First-principles data

SiC [P63mc], O on C's site at the C core of the Frank partial of vacancy type, 4H polytype, b = 1/4[0001], line direction ⟨11-20⟩, fault plane (0001), lowest-energy core found, one defect every 12.3 Å along the line | DFT (r2SCAN) (remark: this method missed its lab check in Si) | E_b to the dislocation (E_b > 0 attractive), E_F at midgap, q_core = +1, q_bulk = +2 2.41 eV | dislocation binding energy of the defect with charge +2, positive if attractive 1.27 eV | dislocation binding energy of the defect with charge +1, positive if attractive 2.81 eV | dislocation binding energy of the defect with charge 0, positive if attractive 3.56 eV
TaB2 [P6/mmm], vacancy-assisted Sb migration, Ta-site substitutional–vacancy pair, vacancy also on the Ta site | DFT (r2SCAN) (remark: this method missed its lab check; the ideal crystal is unstable in this method) | E_a for diffusion at constant c_v 4.93 eV
diamond (C), B_C–Be_C, charge -1, atom: Be with 3 C at 1.60 Å and 1 B at 2.02 Å, part of the defect | PBEsol ΔSCF on r2SCAN geometries (remark: such values missed their lab check, which had only other elements; one k-point can split like atoms by about 0.3 eV) | Be 1s BE shift referenced to the beryllium-on-carbon defect with charge -2 2.92 eV
ordered Hf0.5Zr0.5O2 [Pc], W_Hf–V_Hf, polar orthorhombic phase, Hf and Zr in alternate (001) planes, charge -3, spin 1/2, about C1 symmetry, nucleus: Zr with 7 O at 2.03 to 2.26 Å, 3.42 Å from the atom with the most spin | DD-PBE0 on HSE06 geometries (remark: not checked against measurements; the sign means little, as η is near 1) | ⁹¹Zr quadrupole coupling constant C_Q -22.6 MHz
non-crystalline Ga-Zn oxide of metal composition Ga:Zn = 1:5, Zn atom (bonded to 4 O; 3.51 Å from the defect) at an O vacancy (charge +2; the missing O was bonded to 1 Ga and 2 Zn; nearest metals Zn at 1.8 Å, Zn at 1.8 Å, Ga at 2.9 Å, Zn at 3.1 Å and Zn at 3.5 Å) | LAK on r2SCAN geometries (remark: such values missed their lab check; a learned potential made the glass) | ⁶⁷Zn quadrupole coupling C_Q (eQV_zz/h) -20.3 MHz
lithium and tantalum co-doped GaN, rocksalt phase, at 16.7% and 16.7% of the cation sites, respectively, zero stress, one Ga32Li8Ta8N48 special quasirandom structure (SQS) | r2SCAN+rVV10 | effective coordination number around N 5.6 | d_mean(N), bond length 2.109 Å
amorphous SiOCN with 11% H (modelled as Si40O40N18C10H14), reaction Si-O + HBr → Si-Br + H-O of one molecule with one Si-O bond, at one 1.63 Å bond picked for a low transition state, with the attacked Si bonded to 4 O, and the leaving O to 2 Si at an angle of 144° to the bond | r2SCAN+rVV10 (remark: barely checked against measurements; the glass is a bond-switching model; probably about 0.2 eV too low, to judge by coupled cluster on molecules) | ΔE‡ (relative to the separated gas molecule and glass) 0.29 eV | energy barrier relative to the most stable pre-reaction complex at the bond 0.89 eV
monoclinic Ga2O3, Ca_Ga–V_Ga, lowest-energy structure taken separately for each charge | hybrid DFT (HSE06) (remark: the supercell may bias an open shell's anisotropy; not checked against measurements) | lowest principal value of the elastic dipole tensor for q = -1, E_F = E_VBM (positive = expansive) 2.6 eV | second-largest principal value of the elastic dipole tensor P_ij at q = -1 with the Fermi level at the valence band edge (positive sign for expansion) 16.2 eV | P_max(q = -1, E_F = E_VBM), largest eigenvalue of the elastic dipole tensor (positive = expansion) 19.6 eV
Au on Hf's site in amorphous Hf41Si11N48, mean over sites | PBEsol on r2SCAN geometries (remark: not checked against measurements; a learned potential made the glass) | substitutional defect formation energy (bulk Au and bulk Hf reservoirs) 3.76 eV
Al(CH3)F adsorbed on Rh(100) | RPBE//rev-vdW-DF2 (remark: the same calculation in rev-vdW-DF2 missed its lab check) | formation energy relative to Al(s), CH4(g), HF(g) and H2(g) -1.70 eV
reaction of adsorbed SiI with adsorbed H to give adsorbed HI and adsorbed Si on the (110) surface of CoSi2 terminated by both Co and Si | rev-vdW-DF2 (remark: this method missed its lab check; only an estimate, as no saddle converged) | E_TS − E_IS, with the reactants adsorbed separately as the initial state 1.64 eV
sphalerite-type Al0.75Sc0.25N with Mg and Ti occupying 8.33% and 8.33% of the cation sublattice, respectively, zero stress, one Al28Sc12Ti4Mg4N48 special quasirandom structure (SQS) | DFT (r2SCAN) (remark: not checked against measurements) | energy above the wurtzite phase 114.2 meV per formula unit
process CH3C(O)OOH + Si(OH)3(SiH2PH2) → CH3COOH + Si(OH)3(OSiH2PH2) in the aqueous phase, 1 M undissociated species in pure water, implicit solvent only | LC-ωPBE-D3(BJ)/SMD//B3LYP-D4 (remark: checked against only a few measurements) | Δ_rG(25 °C) -543.6 kJ/mol
single Cr adatom on free-standing pristine monolayer 1H-WSe2 under 6% biaxial tensile strain | r2SCAN+rVV10 (remark: this method missed its lab check) | −ΔE_ads at the most stable site, relative to the free atom 1.80 eV | E_f at the lowest-energy site (μ_Cr = bulk Cr) 1.95 eV
rupture of the Ge–N bond of GeF3-NHGe(OH)3 (a molecular model of the oxidised surface of germanium nitride) by the OH⁻ anion in water, associative attack at 1 molar etchant, with 3 more water molecules included explicitly | LC-ωPBE-D3(BJ)/SMD//B3LYP-D4 (remark: this method missed its lab check; no saddle was found, so a constrained structure stands in for it) | ΔG of TS1 for Ge-O bond formation at 25 °C with respect to the separate reactants 5.6 kJ/mol
oxidation of SiH2(SiH3)-SiH3 (a cluster analogue of silicon) at its Si-Si linkage by H2O2 plus HCl in aqueous media, extra explicit H2O: 3, etchant: 1 M and preassociated, oxidation: single-step | LC-ωPBE-D3(BJ)/SMD//B3LYP-D4 (remark: this method missed its lab check; the change with temperature is unreliable) | log10 of the pseudo-first-order Eyring rate constant per bond in s⁻¹ at 80 °C and 1 mol/L preassociated etchant -10.8
Ir(111) with no preadsorbed species, band of the symmetric C-H stretch of CH2 bonded to C and Ir (mixed with the antisymmetric C-H stretch of CH3 bonded to C; one mode per cell) at the reacting site before the step ZnEt* → Zn* + Et* (earlier: ZnEt2 dissociates at its bond to Et), cell area 1.0 nm² | rev-vdW-DF2 | average length of the stretching bonds 1.103 Å
wurtzite AlN, Au_Al, charge 0, spin 1, about C1 symmetry, nucleus: Al with 4 N at 1.88 to 1.90 Å, 3.12 Å from the atom with the most spin | DD-PBE0 on HSE06 geometries (remark: the isotropic part lacks core polarization) | isotropic ²⁷Al HFCC -6.91 MHz | axial part b of the aluminum-27 hyperfine interaction (A∥ = A_iso + 2b) 0.28 MHz
α-quartz SiO2(10-10) surface with vicinal silanols at 7.6 per square nanometre, intact adsorbed ZrCl4, surface coverage 0.76 nm⁻² | r2SCAN on r2SCAN+rVV10 geometries | adsorbate-induced vacuum level shift relative to the adsorbate-free surface 0.53 eV
uncovered GaN(10-10), band of the antisymmetric deformation of CH3 bonded to Si (6 modes per cell) at the reacting site after the step SiMe3(NMe2) → SiMe3* + NMe2*, cell area 1.0 nm² | rev-vdW-DF2 (remark: not checked against measurements; the product may have lower forms) | surface-normal component of the infrared intensity per cell 6.7 km/mol
polar o-HfO2 with 6.25% of the cations replaced by La and 1.56% of the O sites left vacant as compensation, coherent with the (111) plane of the polar phase at +1% biaxial strain, in its own most stable orientation, one SQS supercell (Hf30La2O63) | r2SCAN+rVV10 | effective coordination number around La 6.5 | d_mean(La), bond length 2.397 Å | effective coordination number around Hf 6.6 | d_mean(Hf), bond length 2.135 Å | effective coordination number around O 3.3 | d_mean(O), bond length 2.140 Å
uncovered GaAs(110), gain peak (mostly the symmetric C-H stretch of CH3 bonded to N) in the infrared difference spectrum (after less before, reacting groups only, field normal to the surface, 20 cm-1 line width) of the step SiMe3(NMe2) → SiMe3* + NMe2*, cell area 1.4 nm² | r2SCAN+rVV10 (remark: not checked against measurements; the product may have lower forms) | IR intensity gain per cell, expressed as a single line of equal peak height 25 km/mol
Pt(111) with no preadsorbed species, band of the symmetric Pt-O stretch of O bonded to three Pt (one mode per cell) at the reacting site after the step MoO2Cl2 → MoOCl2* + O*, cell area 1.1 nm² | r2SCAN+rVV10 (remark: such values missed their lab check in r2SCAN+rVV10; the product may have lower forms) | ω_harm 454 cm^-1
monoclinic HfO2, As_Hf, q = +1 | DFT (r2SCAN) | nearest-neighbor As–O distance 1.81 Å | spring constant for stretching between arsenic and the closest oxygen atom 10.0 eV/Å² | interatomic distance r_As–O (2nd nearest O) 1.84 Å | radial As–O force constant k_r (2nd closest neighbouring O atom) 7.0 eV/Å² | interatomic distance r(As–O) to the 3rd closest O atom 1.86 Å | As–O bond-stretching force constant k (3rd closest O atom) 6.0 eV/Å²